Formula & Space group & System & Theory & Average distance between the defect Na atom and 4 neighboring O atoms [Å] \\
\hline
wurtzite ZnO & P63mc & In on Zn's site next to Na on Zn's site, charge 0, Cs symmetry & RPBE at r2SCAN's lattice & 2.155 \\